{"formula": "TiV3NiZn", "sg": "I4/mmm", "xc": "BEEF-vdW", "remark": "doubtful: the cell and its end members may not have kept one structure", "excess enthalpy over a mechanical mixture of P4/mmm Ti4NiZn and P4/mmm V4NiZn [meV/atom]": 45.47}